Calculated properties

- pristine TiN(100), reaction [C4H9O3P]H* + MoOCl4 → [C4H9O3P]MoOCl3* + HCl at a full inhibitor layer of butylphosphonic acid (bound by BuPO3H2 → PC4H10O3* + ½ H2; 5.6 per nm²), surface cell area 1.78 nm²: r²SCAN+rVV10 (remark: not checked against measurements; from a constrained structure, not a true saddle; its electronic state is in doubt; the adsorbed precursor is ionized, so this holds only at about one per cell) activation barrier (from the adsorbed state) 6.19 eV
- a-SiO2 (4.1 OH/nm²), reaction C2H2N3* + H* → triazole at a full inhibitor layer of 1,2,4-triazole (bound by triazole + OH* → C2H2N3* + H2O; 3.4 per nm²), surface cell area 1.45 nm²: ωB97M-V//r²SCAN+rVV10 (remark: r2SCAN+rVV10 missed its lab check on layers' densities and losses; a lower path may exist; one patch of a glass that a learned potential made; the products lie above the transition state; the slab has a lower form) activation barrier 1.09 eV
- otherwise H-saturated Si(001)(2×1), reaction SnH4(g) → SnH3* + H* (dissociative adsorption; SnH3 goes to the Ge atom and H to the Si atom) at the two atoms of one dimer (bare Si and bare Ge), 2.36 nm² supercell: rev-vdW-DF2//r²SCAN+rVV10 (remark: r2SCAN+rVV10 missed its lab check on barriers) activation barrier (from the adsorbed state) 0.10 eV, transition-state energy (relative to the separated reactants) -0.48 eV, reverse barrier 1.74 eV, overall barrier (largest rise from any state to a later one) 0.10 eV
- clean W(110), reaction H2O → OH* + H* (dissociative adsorption), 1.13 nm² supercell: rev-vdW-DF2//r²SCAN+rVV10 (remark: r2SCAN+rVV10 missed its lab check on barriers) activation barrier (from the adsorbed state) 0.46 eV, transition-state energy (relative to the separated reactants) -0.26 eV, reverse barrier 1.62 eV
- adsorbate-free Si(100)-p(2×2) with tilted Si–Si dimers, etch step Br2(g) → 2 Br (each on 1 Si) (Br2 breaking its Br-Br bond), cell area 1.18 nm²: r²SCAN+rVV10 (remark: not checked against measurements; no saddle was found) activation barrier (from the start of the path) 0.00 eV
- β-phase Si3N4(0001) with surface group densities of 6.0 nm⁻² (NH2) and 6.0 nm⁻² (NH), reaction N-Hf(NH2)(NMe2)2* + NH3 → N-Hf(NH2)2(NMe2)* + HNMe2 (co-reactant's ligand exchange; following N-H* + Hf(NMe2)4 → N-Hf(NMe2)3* + HNMe2 and then N-Hf(NMe2)3* + NH3 → N-Hf(NH2)(NMe2)2* + HNMe2; the grafted Hf is bonded to one NH and one NH2 of the surface), 1.50 nm² supercell: ωB97M-V//r²SCAN+rVV10 (remark: r2SCAN+rVV10 missed its lab check on barriers) activation barrier (from the adsorbed state) 0.92 eV, transition-state energy (relative to the separated reactants) 0.36 eV, reverse barrier (from the adsorbed products) 0.53 eV, overall barrier (largest rise from any state to a later one, desorption included) 0.93 eV
- amorphous WO3 with 4.1 OH per nm² (a model of tungsten's native oxide), reaction SiMe2(NMe2)2 → SiMe2(NMe2)* + NMe2* (SiMe2(NMe2)2 = bis(dimethylamino)dimethylsilane), 1.46 nm² cell: r²SCAN+rVV10 (remark: this method missed its lab check on barriers; one patch of a glass that a learned potential made) activation barrier (from the adsorbed state) 0.71 eV, transition-state energy (relative to the separated reactants) -0.57 eV
- otherwise H-saturated Ge(001)(2×1), reaction SiH2* → Si* + H2(g) (elimination from an adsorbed fragment; the group's H leaves with one of its own H atoms) bridging neighbouring atoms of two dimers in one row (Ge and Ge), 2.56 nm² supercell: rev-vdW-DF2//r²SCAN+rVV10 (remark: not checked against measurements) activation barrier 1.84 eV, reverse barrier (from the adsorbed products) 0.82 eV
- H-covered 3C-SiC(001)-2×1, reaction CH3(g) + H* → CH4(g) (abstraction by a radical) at a surface Si atom, 1.52 nm² supercell: HSE06-D3(BJ)//r²SCAN+rVV10 (remark: r2SCAN+rVV10 missed its lab check on barriers) activation barrier (from the adsorbed state) 0.17 eV, transition-state energy (relative to the separated reactants) 0.00 eV, reverse barrier (from the adsorbed products) 1.10 eV, overall barrier (largest rise from any state to a later one, desorption included) 0.17 eV
- hydroxylated rutile SnO2(110) with 4.7 on-top OH and 4.7 bridging OH per square nanometre, reaction O-H* + MoO2Cl2 → O-MoO2Cl* + HCl (first ligand exchange), 1.29 nm² supercell: rev-vdW-DF2//r²SCAN+rVV10 (remark: r2SCAN+rVV10 missed its lab check on barriers; sensitive to the slab's thickness) activation barrier (from the adsorbed state) 0.64 eV, transition-state energy (relative to the separated reactants) -0.05 eV, reverse barrier (from the adsorbed products) 0.10 eV, overall barrier (largest rise from any state to a later one, desorption included) 0.64 eV
- 7 at.% F-doped silica glass (SiOF) modeled as Si36F8O68, reaction Si-F + HF → Si-F + HF of one molecule with one Si-F bond, at the bond site of the lowest-energy saddle point identified: r²SCAN+rVV10 (remark: barely checked against measurements; the glass is a bond-switching model; probably about 0.2 eV too low, to judge by coupled cluster on molecules) activation barrier (from the molecule's lowest state beside the bond) 1.43 eV
- bare WC(0001), ending in W, etch step CH3F(g) → CH2 (on 3 W) + F (on 1 W) + H (on 3 W) (CH3F breaking its C-F bond), 0.88 nm² supercell: rev-vdW-DF2//r²SCAN+rVV10 (remark: not checked against measurements; the saddle may be that of another motion) activation barrier (from the adsorbed state) 0.79 eV, transition-state energy (relative to the separated reactants) 0.44 eV, reverse barrier 3.07 eV, overall barrier (largest rise from any state to a later one) 0.79 eV
- β-ZrF4(100) slab, ligand transfer F* + Hacac → acac* + HF, which hands acac to a top Zr atom (originally bonded to 6 F), 1.54 nm² supercell: r²SCAN+rVV10 (remark: this method missed its lab check on barriers) activation barrier (from the adsorbed state) 0.65 eV, transition-state energy (relative to the separated reactants) -1.29 eV, reverse barrier (from the adsorbed products) 0.23 eV, overall barrier (largest rise from any state to a later one, desorption included) 0.94 eV
- a-Al2O3 with 7.2 OH/nm², reaction O-H* + SiMe3(NMe2) → O-SiMe3* + HNMe2 (first ligand exchange), 1.11 nm² supercell: ωB97M-V//r²SCAN+rVV10 (remark: r2SCAN+rVV10 missed its lab check on barriers; one patch of a glass that a learned potential made; the barrier may be largely the molecule's release from another site; the saddle may be that of another motion) activation barrier (from the adsorbed state) 0.86 eV, transition-state energy (relative to the separated reactants) -0.43 eV, reverse barrier (from the adsorbed products) 1.27 eV, overall barrier (largest rise from any state to a later one, desorption included) 0.91 eV